DFT results

dried a-SiO<sub>2</sub> slab with a free OH coverage of 1.4 nm⁻² and strained Si exposed at the surface, C atom (bonded to H, 2 C and N; one of 2 alike) of intact adsorbed SiH3(NiPr2), adsorbate coverage of 0.69 per nm² by HSE06 ΔSCF on r²SCAN+rVV10 geometries (remark: its lab check passed, but had no case like this; one small patch, and a learned potential made the glass; the surface is metastable, as it has a lower form; at best metastable, as a reacted form is lower) => binding energy E<sub>b</sub> of the carbon 1s level with respect to the vacuum level of the surface without adsorbates (calibrated to one measured line) 291.97 eV